DFT results

* 2H-molybdenum disulfide, Pd interstitial defect, μ_i = μ_i(pure element) for every species: rev-vdW-DF2 with HSE06 band edges (remark: a lower state may be missing; not checked against measurements) formation energy with Fermi level in mid gap 1.22 eV, most stable charge with Fermi level in mid gap 0.00 e
* single Ta dopant replacing a host atom 3.0 Å under the Ru(10-10) surface: rev-vdW-DF2 height of Ta above the clean surface's top atoms -2.98 Å, displacement of Ta from the lattice site 0.02 Å, distance from Ta to the nearest Ru 2.67 Å, Bader charge of Ta 1.26 e, largest displacement of a host atom 0.05 Å
* low quartz (silica), O-site N paired with Si-site Mg, charge 0, spin 1/2, about C1 symmetry, nucleus: Si with 4 O at 1.60 to 1.71 Å, 2.87 Å from the atom with the most spin: PBEsol on HSE06 geometries (remark: the isotropic part lacks core polarization) isotropic ²⁹Si hyperfine coupling a -4.29 MHz, axial ²⁹Si hyperfine coupling b (A∥ = a + 2b) -2.22 MHz
* α-alumina [#167], Al-site Ir, net spin moment: 2 μB for charge -2, 1 μB for charge -3: DFT (r2SCAN) (remark: one charge is never the lowest (negative U); the spin is unsure; one vibration describes it poorly; such values missed their lab check) Huang Rhys factor (charge -2, from the geometry of charge -3) 100, effective phonon energy (charge -2, along the -2/-3 configuration coordinate) 21 meV, effective phonon energy (charge -3, along the -2/-3 configuration coordinate) 30 meV, emission width at 0 K (hole capture at charge -3) 0.57 eV
* a 3-layer stack of MoSi2N4 in AbBcBbA BcCaCcB AbBcBbA stacking, sites lettered from the bottom, anions in capitals: r²SCAN+rVV10 (remark: not checked against measurements) share of the conduction band minimum on layer 2 from the bottom 100 %, share of the conduction band minimum on layer 3 from the bottom 0.00 %
* β-silicon nitride, La diffusing interstitially, path: the lowest for long-range travel along one line, charge +3: hybrid DFT (HSE06) (remark: not checked against measurements) migration barrier 0.32 eV, migration volume (positive if pressure raises the barrier) -0.2 Å³, slope of the migration barrier with tensile biaxial strain in the (001) plane -23 meV/%, slope of the migration barrier with tensile strain under uniaxial stress along [100] -7 meV/%
* gaseous NiCl2(NCMe)⁺, doublet, cation of: (acetonitrile)dichloronickel: ωB97X-D3(BJ) Hirshfeld spin population on the acetonitrile ligand 0.03
* cubic carbon [#227], substitutional Ce dopant, defects of charge +2 at 1 × 10²⁰ cm⁻³, no scattering by free electrons or holes: HSE06 (partly with r²SCAN force constants) + T-matrix and Boltzmann transport (remark: the same calculation in r2SCAN missed its lab check on dopants that give free carriers; from a small supercell, whose images affect the defect strongly) mean phonon-defect scattering rate from the force-constant change alone (4 THz) 0.35 ns⁻¹, mean phonon-defect scattering rate from the force-constant change alone (6 THz) 1.8 ns⁻¹, mean phonon-defect scattering rate from the force-constant change alone (8 THz) 6.3 ns⁻¹, mean phonon-defect scattering rate from the force-constant change alone (12 THz) 51 ns⁻¹, mean phonon-defect scattering rate from the force-constant change alone (16 THz) 200 ns⁻¹, mean phonon-defect scattering rate from the force-constant change alone (24 THz) 140 ns⁻¹
* single Zr atom on unsupported graphene with a six-carbon pore, one hexagon in size, whose 6 pore-edge atoms are substituted by N: r²SCAN+rVV10 (remark: this method missed its lab check) binding energy (at its deepest site, against the free atom, positive if bound) 8.19 eV, energy relative to bulk Zr (at its deepest site) -2.23 eV, energy relative to an adatom on the pristine sheet (at its deepest site) -6.32 eV
* monoclinic IGZO [#10], Ga-site Mn, Ga and Zn ordered in rows, charge +1, spin 3/2, about Cs symmetry, nucleus: Zn with 4 O at 1.96 to 2.04 Å, 3.36 Å from the atom with the most spin, mean of 2 alike: PBEsol on HSE06 geometries (remark: the isotropic part lacks core polarization) isotropic ⁶⁷Zn hyperfine coupling a 4.38 MHz, axial ⁶⁷Zn hyperfine coupling b (A∥ = a + 2b) 0.33 MHz
* AlCl2* + NiCl2* → AlCl3* + NiCl* step on the (110) surface of NiAl with mixed Al/Ni termination: r²SCAN+rVV10//rev-vdW-DF2 (remark: the same calculation in rev-vdW-DF2 missed its lab check; the saddle is only one stage's, and another may be higher; DFT didn't follow the whole path) activation barrier from the separately adsorbed reactants 0.39 eV
* pristine Rh(111), surface Rh atom (bonded to 9 Rh, and to O of the adsorbate; 0.1 Å above the adsorbate-free surface's top heavy atom; one of 3 alike) beside the adsorbed product of the step OH* → O* + H* (earlier: OH is adsorbed alone), 1.01 nm⁻² coverage: r²SCAN on r²SCAN+rVV10 geometries (remark: the product may have lower forms) Bader charge of Rh (ground state) 0.19 e, Bader charge of Rh (with the core hole, counting its charge) 0.06 e
* reaction Ti(C6H6)2(g) + 2 Al(CH3)2Cl(g) + 39/2 H2(g) → TiAl(s) + Al(CH3)Cl2(g) + 15 CH4(g): RPBE//rev-vdW-DF2 (remark: this method missed its lab check, putting depositions too far uphill) electronic reaction energy -17.17 eV, reaction free energy with each gas at 1 bar (200 °C) -10.82 eV, reaction free energy with each gas at 1 bar (300 °C) -10.12 eV, reaction free energy with each gas at 1 bar (400 °C) -9.36 eV
* bare Mo(110) surface, reaction MoO2(acac)2 → MoO(acac)2* + O* (MoO2(acac)2 = bis(acetylacetonato)dioxomolybdenum), 1.54 nm² surface unit cell: RPBE//r²SCAN+rVV10 (remark: not checked against measurements; a structure isn't fully relaxed; other bonds change too) reaction energy (from the separated reactants to the adsorbed products, with the surface annealed) -3.19 eV
* free-standing ZrO2 slab (parent phase: monoclinic P21/c, orientation: (111), cation layers: 8), each surface carrying 4 added H2O per 49 Å²: r²SCAN+rVV10 (remark: not checked against measurements) energy relative to the bulk monoclinic (P21/c) phase and free H2O at 0 K -31.6 meV per cation
* gaseous AlH(OEt), name: ethoxohydridoaluminium: ωB97X-D3(BJ) zero-point energy 2.082 eV
* amorphous indium gallium zinc oxide with an atomic ratio of In:Ga:Zn = 1:3:2, O atom (bonded to 1 In, 1 Ga and 1 Zn; 3.38 Å from the defect) at an O vacancy (charge +2; the missing O was bonded to 2 In, 1 Ga and 1 Zn; nearest metals Ga at 2.1 Å, In at 2.3 Å, Zn at 2.5 Å, In at 2.7 Å and Ga at 3.6 Å): LAK on r²SCAN geometries (remark: such values missed their lab check; a learned potential made the glass; includes a lasting rearrangement of the glass) quadrupole coupling C_Q of ¹⁷O 5.19 MHz
* antipolar Pbca phase of ZrO2 with Er substituted on 12.5% of the cation sites and 3.12% of the O sites vacant for charge compensation, stress-free, Zr28Er4O62 SQS supercell, one configuration: HSE06 on r²SCAN+rVV10 geometries (remark: not checked against measurements; a more distorted form of the stress-free polar phase is lower; 4f levels left out) highest filled level relative to the polar Pca21 phase's (aligned at the anions) -0.07 eV, lowest empty level relative to the polar Pca21 phase's (aligned at the anions) 0.29 eV
* wurtzite ZnO [P63mc], As on Zn's site: hybrid DFT (HSE06) (remark: this charge state isn't settled) distance from the As atom to its nearest neighbour, O (charge +3) 1.70 Å, displacement of the As atom from the lattice site (charge +3) 0.02 Å, distance from the As atom to its nearest neighbour, O (charge +1) 1.82 Å, displacement of the As atom from the lattice site (charge +1) 0.14 Å
* amorphous indium gallium zinc oxide with an atomic ratio of In:Ga:Zn = 1:3:6, Zn atom (bonded to 5 O at 1.92 to 2.49 Å), pristine, quenched model 2: LAK on r²SCAN geometries (remark: such values missed their lab check; a learned potential made the glass) quadrupole coupling C_Q of ⁶⁷Zn 20.5 MHz
* bare (100) surface of TiN, ordered monolayer of the carboxylic acid C7H6O2 (R-COOH → RCOO* + ½ H2, R = phenyl), 4.48 × 10¹⁴ molecules/cm², 2 per cell: optB88-vdW on rev-vdW-DF2 geometries (remark: not checked against measurements; noisy by about 0.05 eV) work function of the uncoated surface 3.19 eV
* gas-phase reaction Ir(cod)Cp → Ir(cod) + Cp, cod: 1,5-cyclooctadiene: PBE0-D3(BJ) (remark: not checked against measurements) reaction enthalpy at 298 K 468.4 kJ/mol, reaction entropy at 298 K and 1 bar 212 J/(mol K)
* transition state for diffusion of O into the Al-terminated θ-CuAl2(001) surface, most weakly bound O adatom at a coverage of 9.6 atoms/nm² (7 per cell), the rest remaining adsorbed, between its most stable surface site and its most stable subsurface site within 2.15 Å of the surface: rev-vdW-DF2 (remark: the layer reconstructs the surface, and other reconstructions may be lower; a whole plane shifted sideways, so it may depend on the slab's size) height of O above the clean surface's top atoms -0.30 Å, distance from O to the nearest Al 1.81 Å, distance from O to the nearest Cu 2.24 Å, distance from O to the nearest other O of the layer 2.74 Å, Bader charge of O -1.64 e
* Ca-Ti co-doped wurtzite GaN with 8.33% Ca and 8.33% Ti on the cation sites, (0001) growth plane, -2% biaxial strain, disorder represented by a single quasi-random Ga40Ca4Ti4N48 supercell: r²SCAN+rVV10 density 5.731 g/cm³, effective polar phonon frequency (perpendicular to c) 552 cm-1, effective polar phonon frequency (along c) 482 cm-1